First-principles data

Compound & Symmetry & System & Functional & 589 nm reflectivity [%] & Index of refraction at 589 nm & Optical constant k at λ = 589 nm & Index of refraction at 193 nm & Optical constant k at λ = 193 nm \\
\hline
SnPbSi4CGe5 & R3 & - & r2SCAN & 44.66 & 4.707 & 1.204 & 1.056 & 2.641 \\
Ti4NbGa3 & I4/mmm & - & r2SCAN & 55.48 & 3.731 & 3.337 & 1.361 & 2.471 \\
trigonal Ga$_{3}$InAsSb$_{3}$ & P3m1, #156 & on the lattice of InGa3PSb3 & PBEsol & 44.83 & 4.809 & 1.058 & 0.799 & 2.335 \\
tetragonal ZnSnPb$_{2}$Te$_{4}$ & P4/mmm, #123 & - & SOGGA & 67.60 & 4.123 & 4.965 & 1.228 & 1.961 \\